TiO2-ZrO2-PbO glass (molar ratio 57:23:20) was studied in r2SCAN+rVV10 (remark: a learned potential made the glass), where its harmonic heat capacity (500 K) equals 0.527 J/(g K) and its harmonic heat capacity (600 K) equals 0.544 J/(g K).